Simulation summary

Within PW91, Ge5C3 (P-43m) is found to have a theoretical gap between filled and empty levels of 0.000 eV. Substitutional calcium on the potassium site (11-fold site) in K3As (P6_3/mmc) (16.7% Ca substitution) was studied in DFT-LDA, where its theoretical gap between filled and empty levels equals 0.000 eV. Substitutional boron on the carbon site (site 3 of 4) in 8H-SiC (P6_3mc) (12.5% B substitution) was studied in DFT (PBE), where its theoretical gap between filled and empty levels equals 0.000 eV. A neutral antimony antisite on the boron site in In2BSbAs2 (Cm) (30-atom supercell) was studied in DFT (PBE), where its theoretical gap between filled and empty levels equals 0.188 eV. Substitutional gold on the silver site in AgCuS (Cmcm) (sublattice concentration 1/8) was studied in DFT (PBEsol), where its theoretical gap between filled and empty levels equals 0.053 eV. A neutral selenium vacancy in PdSeS (P2_1/c) (24-atom supercell) was studied in PW91, where its theoretical gap between filled and empty levels equals 0.000 eV. W substituting for Nb in PNbS4 (I-4) (1 in 8) was studied in DFT (PBE), where its theoretical gap between filled and empty levels equals 0.000 eV. Within HSE06 hybrid DFT, substitutional vanadium on the titanium site (site 1 of 2) in ordered Hf0.25Zr0.25Ti0.5O2 (Cm) (sublattice concentration 1/6) is found to have a theoretical gap between filled and empty levels of 3.018 eV, a net spin moment of the cell of 1 μB and a largest spin moment on one atom of 0.770 μB. Re substituting for Mo (site 1 of 2) in WMo3S8 (P-6m2) (11.1% Re) was studied in r2SCAN meta-GGA, where its theoretical gap between filled and empty levels equals 0.000 eV. Within rVV10, substitutional gallium on the lead site in massicot (PbO) (sublattice concentration 1/16) is found to have a theoretical gap between filled and empty levels of 0.452 eV. Substitutional manganese on the zinc site (site 1 of 3) in ordered Mg0.25Zn0.75O (Cm) (doped at 1 in 12, biaxially strained by -2.4% in the (11-20) plane) was studied in PBE+U, where its theoretical gap between filled and empty levels equals 0.980 eV. Ta substituting for Mo (site 2 of 2) in WMoS2Se2 (Pm) (1 in 4) was studied in r²SCAN+D3(BJ), where its theoretical gap between filled and empty levels equals 0.000 eV. A neutral W vacancy in WO3 (Pm-3m) (32-atom cell) was studied in DFT (PBEsol), where its theoretical gap between filled and empty levels equals 0.000 eV. Ga substituting for Sn (next to 2 Ge and 2 Si) in Sn2Ge3Si3 (Cm) (25% Ga) was studied in rSCAN, where its theoretical gap between filled and empty levels equals 0.000 eV. Within TPSS, In3As2Sb (P1) is found to have a theoretical gap between filled and empty levels of 0.000 eV. Substitutional phosphorus on the germanium site in GeSi5 (Cmc2_1) (16.7% P substitution) was studied in DFT (PBE), where its theoretical gap between filled and empty levels equals 0.000 eV.